Calculated properties

| Crystal | Case | Theory | Remark | ⁴³Ca Fermi contact coupling [MHz] | Anisotropic ⁴³Ca hyperfine constant b (A∥ = a + 2b) [MHz] |
|---|---|---|---|---|---|
| 2H-AlN | calcium-on-aluminum substitution adjacent to a carbon-on-nitrogen substitution, charge -1, spin 1/2, about C3v symmetry, nucleus: Ca with 3 N at 2.19 to 2.20 Å and 1 C at 2.25 Å, part of the defect, 2.25 Å from the atom with the most spin | r2SCAN on HSE06 geometries | the isotropic part lacks core polarization | -62.9 | -8.03 |